Calculated properties

## CsGeBiI6 (P-31c)
PBEsol results
longitudinal wave velocity of the polycrystalline aggregate: 1.753 km/s
polycrystalline shear wave velocity: 0.844 km/s
Debye temperature ΘD from the average sound velocity: 77.16 K

## CsNbCl6 (F-43m)
PET-OMat-S (machine-learned potential) results
longitudinal wave velocity of the polycrystalline aggregate: 1.575 km/s
polycrystalline shear wave velocity: 0.695 km/s
Debye temperature ΘD from the average sound velocity: 69.62 K

## Li2Ti3TaO8 (P4_332)
PET-OMat-S (machine-learned potential) results
longitudinal wave velocity of the polycrystalline aggregate: 5.995 km/s
polycrystalline shear wave velocity: 3.189 km/s
Debye temperature ΘD from the average sound velocity: 475.0 K

## MnFeRhGe (F-43m)
MACE-MPA-0 (machine-learned potential) results
longitudinal wave velocity of the polycrystalline aggregate: 5.519 km/s
polycrystalline shear wave velocity: 2.738 km/s
Debye temperature ΘD from the average sound velocity: 388.6 K

## ordered Ta0.75Nb0.25Al3 (Im-3m)
SevenNet-0 (machine-learned potential) results
longitudinal wave velocity of the polycrystalline aggregate: 4.881 km/s
polycrystalline shear wave velocity: 1.659 km/s
Debye temperature ΘD from the average sound velocity: 223.0 K

## half-Heusler ZrPdPb (F-43m)
MACE-MPA-0 (machine-learned potential) results
longitudinal wave velocity of the polycrystalline aggregate: 3.961 km/s
polycrystalline shear wave velocity: 1.996 km/s
Debye temperature ΘD from the average sound velocity: 235.3 K

## FeNi3Ag (Cmcm)
PBEsol results
longitudinal wave velocity of the polycrystalline aggregate: 5.547 km/s
polycrystalline shear wave velocity: 2.814 km/s
Debye temperature ΘD from the average sound velocity: 411.9 K

## MgCo2O4 (Fd-3m)
PBEsol results
longitudinal wave velocity of the polycrystalline aggregate: 7.667 km/s
polycrystalline shear wave velocity: 3.677 km/s
Debye temperature ΘD from the average sound velocity: 583.6 K

## cubic Laves phase ScCo2
MACE-MPA-0 (machine-learned potential) results
longitudinal wave velocity of the polycrystalline aggregate: 5.668 km/s
polycrystalline shear wave velocity: 2.793 km/s
Debye temperature ΘD from the average sound velocity: 390.6 K
experiment: Debye temperature 457 K (MgCu2 type, calorimetric, extrapolated to 0 K)

## ScIr2Al (Fm-3m), on the lattice of ScIr2Cd
PET-MAD-S 1.6 (machine-learned potential) results
longitudinal wave velocity of the polycrystalline aggregate: 4.641 km/s
polycrystalline shear wave velocity: 2.670 km/s
Debye temperature ΘD from the average sound velocity: 346.6 K

## Ga3AlN3P (Imm2), Cm-ordered, unlike-pair fraction 42%
MACE-MPA-0+D3(BJ) (machine-learned potential) results
longitudinal wave velocity of the polycrystalline aggregate: 6.263 km/s
polycrystalline shear wave velocity: 3.445 km/s
Debye temperature ΘD from the average sound velocity: 485.1 K

## Sc2Fe2Al (Immm)
r2SCAN results
longitudinal wave velocity of the polycrystalline aggregate: 5.096 km/s
polycrystalline shear wave velocity: 2.482 km/s
Debye temperature ΘD from the average sound velocity: 323.1 K

## Eu2PtCuAl4 (Amm2)
PBEsol results
longitudinal wave velocity of the polycrystalline aggregate: 4.077 km/s
polycrystalline shear wave velocity: 2.337 km/s
Debye temperature ΘD from the average sound velocity: 286.5 K

## La3RuSn (Pm-3m)
PET-OMat-S (machine-learned potential) results
longitudinal wave velocity of the polycrystalline aggregate: 3.407 km/s
polycrystalline shear wave velocity: 1.736 km/s
Debye temperature ΘD from the average sound velocity: 181.5 K

## SnSTe (F-43m), in the ReSTe lattice
PET-OMAD-S (machine-learned potential) results
longitudinal wave velocity of the polycrystalline aggregate: 4.566 km/s
polycrystalline shear wave velocity: 1.808 km/s
Debye temperature ΘD from the average sound velocity: 220.8 K

## Fe7Cu (Fm-3m)
EAM (force field) results
longitudinal wave velocity of the polycrystalline aggregate: 4.339 km/s
polycrystalline shear wave velocity: 1.936 km/s
Debye temperature ΘD from the average sound velocity: 284.6 K